Calculations on gaseous AlOCl2 (name: dichlorooxoaluminium) with binary-encounter-Bethe (BEB) theory on G0W0 levels//ωB97X-D3(BJ) (remark: this method missed its lab check) yield a maximum total electron-impact ionization cross section of 10.2 Å².

Calculations on the reaction Rh(CH2CHCH2)3* → Rh(CH2CHCH2)2* + CH2CHCH2* on Rh(211) precovered with 7.9 NH per nm² (1.78 nm² cell) with harmonic transition-state theory on r2SCAN+rVV10//rev-vdW-DF2 (remark: the same calculation in rev-vdW-DF2 missed its lab check on clean surfaces' barriers; the slab's lower magnetic state isn't used; may be too fast, as any rise to the separated fragments isn't counted) yield a log10(reaction probability per collision from the gas) at 300 °C, site blocking by the layer ignored of 0.0.

With r2SCAN, we obtain for an O atom (bonded to 4 Zn; 2.63 Å from the defect) at an O vacancy holding two H (charge 0; as two H on metals; the missing O was bonded to 1 Ga and 3 Zn; nearest metals Ga at 1.7 Å, Zn at 2.2 Å, Zn at 2.4 Å, Zn at 2.5 Å and Zn at 3.3 Å) in amorphous Ga-Zn oxide (Ga:Zn = 1:2) (remark: not checked against measurements; a learned potential made the glass; includes a lasting rearrangement of the glass; with the core hole its sign may differ) an initial-state contribution to the O 1s binding energy shift from the average over O atoms in the defect-free film of -0.32 eV and a defect-induced initial-state shift in the O 1s binding energy of the same atom of 0.38 eV.

Calculations on a B-on-N antisite defect next to a B-on-N antisite defect (BN–BN) in hexagonal BN (at the measured lattice, charge 0, atom: N with 3 B at 1.39 to 1.42 Å, 2.5 Å from the defect) with HSE06 ΔSCF on r2SCAN geometries (remark: such values missed their lab check) yield a binding-energy shift of the N 1s photoemission peak from its position in the defect-free material of -0.77 eV.

Calculations on Cd on Si's site at the 90° Shockley partial in Si in Fd-3m (Burgers vector 1/6⟨112⟩, line along ⟨110⟩, glide plane (111), core structure: glide set, with the double-period reconstruction, one defect per 15.4 Å of line) with r2SCAN yield a distance between Cd and its closest neighboring atom at the core, charge 0 of 2.51 Å, a Löwdin atomic charge of Cd at the dislocation core (defect charge state 0) of 1.27 e, a distance of the lowest-energy site from the dislocation core centre, charge state 0 of 0.9 Å and an excess Voronoi volume of its most stable site in the clean dislocation core, for charge state 0 of 2.3 %.

With RPBE//rev-vdW-DF2, we obtain for the reaction Al(CH3)F2* → AlF2* + CH3* on Al/Ru-terminated RuAl(110) (remark: this method puts whole depositions too far uphill) a surface reaction energy ΔE, each adsorbate in its own cell of 0.00 eV.

With LAK ΔSCF on r2SCAN geometries, we obtain for an O atom (neighbours Ga at 1.90 Å (which has 4 O), Zn at 1.91 Å (4 O), In at 2.13 Å (6 O), Ga at 2.25 Å (5 O)) in amorphous InGaZnO_x (In/Ga/Zn molar ratio 5/1/3) (pristine structure from quench run 6) (remark: not checked against measurements; a learned potential made the glass) a ΔBE(O 1s) relative to the O mean in the defect-free film of 0.01 eV.

Calculations on an In atom (bonded to 6 O; 3.87 Å from the defect) at an O vacancy (charge +2; the missing O was bonded to 1 In and 2 Ga; nearest metals Ga at 1.9 Å, Ga at 2.3 Å, In at 2.5 Å, In at 3.0 Å and Ga at 3.2 Å) in amorphous In-Ga-Zn oxide (In:Ga:Zn = 2:3:1) with r2SCAN (remark: such values missed their lab check, which had only other elements; a learned potential made the glass) yield a nuclear quadrupole interaction constant C_Q(¹¹⁵In) of 60 MHz and an EFG asymmetry parameter η of 0.34.

With PBE0-D3(BJ)//ωB97X-D3(BJ), we obtain for the reactant-side complex in the gas-phase protolytic ligand exchange NbI5 + CH3CH(CH3)OH → Nb(CH3CH(CH3)O)I4 + HI (total electron spin 0) (remark: not checked against measurements) an enthalpy relative to the separated reactants at 298 K of -72.1 kJ mol⁻¹.

Calculations on an O atom (bonded to 2 In and 1 Ga; 2.91 Å from the defect) at an O vacancy (charge 0; the missing O was bonded to 2 In and 1 Ga; nearest metals Ga at 1.5 Å, In at 1.8 Å, In at 2.3 Å, Ga at 3.4 Å and Ga at 3.4 Å) in amorphous oxide of In and Ga in the atomic ratio 1:2 with HSE06 on r2SCAN geometries (remark: such values missed their lab check; a learned potential made the glass) yield a ¹⁷O quadrupole coupling constant (C_Q) of 6.04 MHz.

Calculations on the aqueous oxidation of the Ge-Ge bond of Ge(GeH3)3-GeH3 (a cluster model of germanium) by H2O2 with HF (3 further explicit waters, etchant at 1 mol/L, its parts already together, one-step oxidation) with r2SCAN-D4/SMD//B3LYP-D4 (remark: this method missed its lab check; the change with temperature is unreliable; B3LYP-D4 and ωB97M-V disagree, so the saddle may be misplaced; ωB97M-V's barriers for Ge and SiGe are far above those from measured etch rates) yield a lg(k/s⁻¹) per bond from Eyring theory at 80 °C and c(preassociated etchant) = 1 mol/L of -3.6.

With transition-state theory on r2SCAN+rVV10 with PBEsol's prefactor, we obtain for isolated Cu(ads) at step B (triangular microfacet) of Ti(0001) (remark: this method missed its lab check on barriers) a jump rate per path parallel to the step at its foot, 25 °C of 7.2e+06 s⁻¹, a jump rate per path parallel to the step at its foot, 100 °C of 8.7e+07 s⁻¹, a jump rate per path parallel to the step at its foot, 250 °C of 1.5e+09 s⁻¹ and a jump rate per path parallel to the step at its foot, 400 °C of 7.2e+09 s⁻¹.

With r2SCAN, we obtain for Mg on Hf's site next to a vacancy of O in HfZrO4 in Pc (on the O site with 2 Hf + 2 Zr neighbours at a mean 2.19 Å, net spin 1 μB at charge -1 and 0 μB at charge -2, in a metastable form at charge -1) (remark: this method missed its lab check) a (2-/1-) defect level above the top of the valence band of 3.57 eV and a (2-/1-) defect level below the bottom of the conduction band of 0.90 eV.

With LAK on r2SCAN geometries, we obtain for an O atom (bonded to 3 Ga; 3.52 Å from the defect) at interstitial H (charge -1; as a hydroxyl; nearest metals Ga at 2.4 Å, Ga at 2.4 Å, Ga at 2.6 Å, Ga at 2.6 Å and Ga at 2.6 Å) in amorphous Ga2O3 (remark: such values missed their lab check; a learned potential made the glass; metals trap two of the electrons; includes a lasting rearrangement of the glass) a ¹⁷O quadrupole coupling constant (C_Q) of 6.33 MHz.

With HSE06, we obtain for Ni on Ti's site in Pb2ZrTiO6 in R3m (remark: a further charge may be stable; this method missed its lab check) a max. stable charge state q of 2 e.

With HSE06, we obtain for substitutional Sn on the Si site next to substitutional B on the Si site (SnSi–BSi) in alpha-quartz SiO2 (most stable geometry for each charge state) (remark: the supercell may bias an open shell's anisotropy; not checked against measurements) an algebraically smallest eigenvalue of P_ij, the elastic dipole tensor, in the 0 charge state (positive if the crystal expands) of -5.1 eV, an intermediate eigenvalue of the elastic dipole tensor in charge state 0 (positive for lattice expansion) of 1.5 eV and a largest principal value of the elastic dipole tensor in charge state 0 (positive for lattice expansion) of 2.6 eV.